DFT results

## TiW$_2$Cr$_2$Co$_5$Ge$_5$(010) surface [Imm2]
r2SCAN results
adsorption energy of the undissociated NH$_3$ molecule with the r²SCAN meta-GGA: -1.00 eV

## Na$_2$MgHfTe$_4$ [P2/m]
r2SCAN results
magnetic moment per atom: 0.00 μ_B/atom